amorphous indium gallium oxide with an atomic In:Ga ratio of 1:2, O atom (bonded to 1 In and 2 Ga; 3.91 Å from the defect) at an O vacancy (charge +2; the missing O was bonded to 2 In and 1 Ga; nearest metals Ga at 2.0 Å, In at 2.1 Å, In at 2.5 Å, In at 3.0 Å and In at 3.2 Å) by HSE06 on r2SCAN geometries (remark: such values missed their lab check; a learned potential made the glass) → C_Q(¹⁷O) 4.08 MHz